Simulation summary

clean Cu(100) single-crystal surface, ordered monolayer of the thiol C12H26S (R-SH → RS* + ½ H2, R = dodecyl), areal density 4.51 nm⁻², 2-molecule supercell
functional: r2SCAN+rVV10 on rev-vdW-DF2 geometries
remark: not checked against measurements; without the metal adatoms that real thiolates bind
reaction energy per molecule relative to the uncoated surface and gas-phase molecules (negative = favorable): -2.66 eV